Calculated properties

| formula | symmetry | case | method | theoretical electronic band gap [eV] |
|---|---|---|---|---|
| hexagonal CsInO$_2$ | No. 194 | under 8 GPa | HSE06@PBE | 3.99 |